Simulation summary

At the r²SCAN level, the point defect Li(La) in A-type lanthanum sesquioxide (remark: this charge state isn't settled) shows a nearest-neighbour Li–O distance, charge state +1 of 1.98 Å and a magnitude of the Li displacement from its lattice site for defect charge +1 of 0.68 Å.

At the r2SCAN on rescaled PBEsol geometries level, a free-standing 0.8 nm thick (111) film of Ni (Fm-3m) (4 atomic layers) (remark: this method missed its lab check on elements' work functions) shows an electron work function of 4.90 eV.

According to r2SCAN-D4/SMD//B3LYP-D4, the scission by aqueous OH⁻ of the Hf–N bond in a HfF3-NHHf(OH)3 cluster modeling the oxidized surface of hafnium nitride (3 further explicit waters, etchant at 1 mol/L, hydrolysis) (remark: this method missed its lab check; the metal has fewer neighbors than in many solids, so may react far more easily than its film; the metal may hold too few waters; ωB97M-V's barriers on metals are below measured ones; forms with a further bridge, which can be much lower, were left out) has a Gibbs free energy barrier at 25 °C (largest rise from the reactants or any preceding minimum) of 78.7 kJ mol⁻¹ and a lg(k/s⁻¹) per bond from Eyring theory at 25 °C and c(etchant) = 1 mol/L of -1.0.

At the HSE06 ΔSCF on r2SCAN+rVV10 geometries level, a C atom (in C2H5; bonded to 3 H and C) of reacted GaEt3 (split into C4H10Ga (on Ge) and C2H5 (on Ge)) on bare Ge(100) slab with p(2×2) dimer buckling (coverage 0.78 per nm²) (remark: its lab check passed, but had no case like this; other products may be lower) shows a C 1s binding energy (referenced to the vacuum level of the adsorbate-free surface, calibrated to one measured line) of 289.36 eV.

At the rev-vdW-DF2 level, a single F atom adsorbed on clean RuO2(110) shows a distance to the closest Ru atom at the energetically most favorable site of 1.90 Å, a height h at the preferred adsorption site, above the top atom of the clean surface of 0.69 Å, a Bader partial charge at the energetically preferred site of -0.57 e and an adatom spin moment magnitude (Hirshfeld) at the preferred adsorption site of 0.00 μ_B.

At the CCSD(T)//ωB97X-D3(BJ) level, the gas-phase ion-pair formation e⁻ + W(OMe)3 → W(OMe)2⁺ + OCH3⁻ + e⁻ (remark: not checked against measurements) shows a thermochemical threshold at 0 K of 8.62 eV.

According to HSE06, P on In's site near the interface of pseudomorphic In0.5Ga0.5As on InP(001) (6.8 Å into the InP from interface 1, at a site bonded to 4 P) (remark: one site in one model) has a M_tot (spin) for charge state 0 of 0.00 μ_B, a shortest interatomic distance from the P atom to a bonded neighbor, P, charge state 0 of 2.278 Å and an IAO atomic charge of P for the defect in charge state 0 of 0.17 e.

At the r2SCAN+rVV10 level, a free-standing (101) film of 8 cation layers cut from polar orthorhombic (Pca21) Hf0.5Zr0.5O2 (polar axis c, Hf and Zr in alternate planes, with 1 HCl taken up on each face per 37 Å² cell) (remark: not checked against measurements; it may have no barrier to the lower form; sensitive to the arrangement of H; only metastable; the k-mesh can miss a band edge) shows an ionisation energy EI on the P+ side of 6.37 eV, an IP (P⁻ surface) of 8.30 eV, an electron affinity χ of the positively poled surface of 3.13 eV, an electron affinity χ of the negatively poled surface of 5.07 eV and a theoretical Eg (counting any surface states) of 3.2 eV.

According to PW6B95-D3(BJ)//ωB97X-D3(BJ), the pre-reaction adduct of Ti(CH3CH(CH3)O)4 and CH3OH on the gas-phase protolysis path yielding Ti(CH3CH(CH3)O)3(CH3O) + CH3CH(CH3)OH (singlet) (remark: not checked against measurements) has a H − H(separated reactants) at 298 K of -30.9 kJ mol⁻¹.

According to rev-vdW-DF2, AbC AcB-stacked SnSSe on ZrSe2, with SnSSe ordered S-Sn-Se from the bottom (sites lettered from the bottom, anions in capitals, strained to a common lattice) (remark: not checked against measurements; rough, as the gap is nearly or fully closed) has a valence band edge Ev relative to the vacuum above the top surface of -5.428 eV and a conduction band minimum relative to the top vacuum level of -5.342 eV.

At the RPBE level, Mn substitution for Si at the Si-terminated CoSi2(111) ∥ N-terminated wurtzite AlN(000-1) CSL interface (one solute atom per 1.10 nm², matched at 9:13 surface cells, rotated by 13.9°, AlN strained by 0.7% and 0.7%) (remark: the same calculation in r2SCAN missed its lab check; an idealized interface, with no sites tried inside the AlN; the conductor would break within itself first; includes a transfer of charge that parted faces wouldn't have) shows a Rice-Wang strengthening energy per solute atom (positive = strengthening, negative = embrittling), solute remaining on the AlN surface of -0.84 eV.

At the LAK on r2SCAN geometries level, an In atom (neighbours O at 2.03, 2.10 and 2.14 Å; nearest metal In at 3.08 Å; 2.28 Å from the defect) with the most spin in its sphere at an O vacancy holding one H (charge 0; as H on metal; the missing O was bonded to 3 In; nearest metals In at 1.8 Å, In at 2.3 Å, In at 2.3 Å, Zn at 3.1 Å and In at 3.5 Å) in amorphous In-Zn oxide (In:Zn = 2:1) (remark: a learned potential made the glass; it may ionize in a larger cell; this form is never the stable one in HSE06) shows a s contribution to the local spin moment in the PAW sphere of 0.080 electrons, a l = 1 projected spin population in the atom's PAW augmentation sphere of 0.072 electrons and a d-projected spin population within the atomic PAW sphere of 0.003 electrons.

According to RPBE//rev-vdW-DF2, the decomposition of adsorbed SiH3Cl to adsorbed SiH2Cl and adsorbed H on silicon-terminated C54 TiSi2(111) with 5.9 preadsorbed iodine atoms per square nanometer (1.36 nm² cell) (remark: the layer has a lower arrangement that the search missed; the saddle has no imaginary mode on a rigid slab; the surface itself rearranges; the layer rearranges into a higher form than its reference, and a lower one may exist; the reactant is unbound in this method, so this means little) has a forward activation barrier from the adsorbed reactant of 0.95 eV.

At the RPBE//rev-vdW-DF2 level, the reaction cyclo[CH2CH2CHCHCH2CHCHCH]* → cyclo[CH2CHCHCH2CHCHCHCH]* + H* on Al/Cu-terminated θ-CuAl2(101) (remark: not checked against measurements; the surface itself rearranges) shows a reaction energy relative to isolated adsorbed species, without coadsorbate interactions of 0.64 eV.

At the HISS level, the point defect Cu(i) in corundum (aluminum(III) oxide) (net spin 1 μB at charge 0 and 0 μB at charge -1, in a metastable form at charge 0) (remark: one charge is never the lowest (negative U); one vibration describes it poorly; such values missed their lab check) shows a S (q = 0, from the q = -1 geometry) of 62, a ħΩ (charge 0, 0/-1 configuration coordinate) of 36 meV, a S (q = -1, from the q = 0 geometry) of 42, a ħΩ (charge -1, 0/-1 configuration coordinate) of 49 meV and a luminescence band width at 0 K for capture of a hole by the defect with charge -1 of 0.69 eV.

At the ωB97M-V/SMD//B3LYP-D4 level, the second intermediate in the aqueous cleavage of the Si-N bond of SiF-NH at a corner of the cage Si4(NH)6, whose other corners bear H (a cluster model of silicon nitride) by F⁻ (3 further explicit waters, etchant at 1 mol/L, associative path; at this point: adduct) shows a Si(central)–N(leaving) Wiberg index of 0.74 and a partial charge on the leaving nitrogen from intrinsic atomic orbital analysis of -1.20 e.